C_i near SiO2/4H-SiC on the polar (0001) and (0001̄) faces (model 3), SiO2/4H-SiC(0001) Si-face interface 1, 1.3 Å into the amorphous SiO2, neighbours 1 O, 1 Si at q = +2 and 1 O, 2 Si at q = -2 by DFT-HSE06 (remark: one site in one model; includes a wider rearrangement of the stack; this method missed its lab check; includes rebonding) → vertical transition level for charge -1 to 0 above the VBM of 4H-SiC 0.72 eV, relaxation energy after the vertical transition from charge -1 to 0 2.26 eV, configuration coordinate displacement ΔQ for the 0/-1 transition 9.0 amu^½ Å
reaction Ir(MeCp)(cod)* → Ir(cyclo[C(CH2)CHCHCHCH])(cod)* + H* on Ir(111) precovered with 7.4 O per nm², 1.61 nm² cell, cod: 1,5-cyclooctadiene by rev-vdW-DF2 (remark: this method missed its lab check on clean surfaces' barriers; includes a transfer of charge that depends on the cell, and is probably overstated) → Ea from the adsorbed reactant 1.03 eV
gaseous Si(SiMe3)Cl2, name: dichloro(trimethylsilyl)silicon by binary-encounter-Bethe (BEB) theory on G0W0 levels//ωB97X-D3(BJ) (remark: this method missed its lab check) → peak total electron-impact ionisation cross-section 23.5 Å²
ligand substitution reaction [Ir(H2O)6]³⁺ + C3H4N2 → [Ir(C3H4N2)(H2O)5]³⁺ + H2O in water, ligand, in any protonation state: pyrazole by PBE0-D3(BJ)/SMD//B3LYP-D4 with no outer waters (remark: the same calculation in ωB97M-V/SMD missed its lab check; the method's mean absolute error on like measurements is 10.0 log units) → base-10 logarithm of the binding constant K at 25 °C 13.1
ZnS:Mg (50 cat%), layered hexagonal structure with the layers fixed flat, relaxed lattice parameters and positions (zero stress), one Zn24Mg24S48 SQS, no configurational averaging by r²SCAN+rVV10 (remark: not checked against measurements) → total energy difference with respect to the wurtzite phase 202.6 meV per formula unit
vacancy-compensated Tm-doped Pca2₁ HfO2, Tm on 6.25% of cation sites and vacancies on 1.56% of O sites, no applied stress, random alloy modelled by one Hf30Tm2O63 SQS, single-domain, axis convention: 1 the longest axis, 3 parallel to P on the fluorite-referenced branch by DFT-r2SCAN (remark: not checked against measurements) → piezoelectric coefficient e33 -1.18 C/m², piezoelectric coefficient e31 -1.58 C/m², piezoelectric coefficient e32 -1.37 C/m², piezoelectric coefficient e15 -0.24 C/m², piezoelectric coefficient e24 0.60 C/m²
short-circuited Ir(111)/Hf0.5Zr0.5O2(111)/Ir(111) capacitor with the film in the ferroelectric Pca2_1 phase, 6 cation planes thick, ordered alloy, fcc Ir strained to fit the film, abrupt single-domain model, polarization counted from cubic fluorite, with 1/2 O removed and 1/2 F added for each outermost cation at its top interface, polarized toward the top interface by LDA on r²SCAN+rVV10 geometries (remark: not checked against measurements) → top-contact Schottky barrier for electrons minus that of the stoichiometric contact -0.21 eV
polar orthorhombic (Pca21) HfO2 with Al on 6.25% of the cation sites and Mo on 3.12% of the cation sites, stress-free, one quasi-random Hf29Al2MoO64 cell by r²SCAN+rVV10 → Z*(Al), mean 3.45 e, Z*(Hf), mean 5.20 e, Z*(Mo), mean 6.38 e, Z*(O), mean -2.57 e
monoclinic gallium(III) oxide, rhodium-for-gallium substitution (Rh_Ga), neutral defects on octahedrally coordinated Ga sites at 1×10²⁰ cm⁻³, orientation-averaged by r²SCAN + T-matrix and Boltzmann transport (remark: this method missed its lab check) → κ_lat at 300 K with boundary scattering (L = 20 nm) 5.95 W/m-K, κ_lat at 300 K with boundary scattering (L = 100 nm) 9.80 W/m-K, κ_lat at 300 K with boundary scattering (L = 1000 nm) 14.9 W/m-K
the gas-phase ligand exchange Ni(acac)2 + Al(CH3)3 → Ni(acac)(CH3) + Al(acac)(CH3)2, acac: acetylacetonate by transition-state theory with Eckart tunneling on ωB97M-V//ωB97X-D3(BJ) (remark: not checked against measurements; a ground state's spin is unsure; overstated, as the saddle lies below the reactants) → high-pressure-limit log₁₀(reaction efficiency per collision) at 100 °C -0.7, high-pressure-limit log₁₀(reaction efficiency per collision) at 200 °C -2.1, high-pressure-limit log₁₀(reaction efficiency per collision) at 300 °C -2.9, high-pressure-limit log₁₀(reaction efficiency per collision) at 400 °C -3.5
a-Ga-Zn-O (cation ratio Ga:Zn = 1:2), O atom (bonded to 2 Ga and 1 Zn; to 2 Ga and 2 Zn without the defect; 2.97 Å from the defect) at interstitial H (charge -1; as a hydroxyl; nearest metals Zn at 2.5 Å, Zn at 2.6 Å, Ga at 2.7 Å, Zn at 2.7 Å and Ga at 2.7 Å) by LAK on r²SCAN geometries (remark: such values missed their lab check; a learned potential made the glass; metals trap two of the electrons, and in HSE06 such forms are almost never as stable as charge +1; includes a lasting rearrangement of the glass) → nuclear quadrupole coupling constant C_Q of ¹⁷O 3.79 MHz
SiH2Cl2 adsorbed on I-precovered (5.9 nm⁻²) Si-terminated Mo3Si(110), periodic surface cell of 1.35 square nanometres by RPBE//rev-vdW-DF2 (remark: the same calculation in rev-vdW-DF2 missed its lab check on clean surfaces; an adsorbed state may be short-lived) → adsorbate binding energy (negative = attractive) 0.14 eV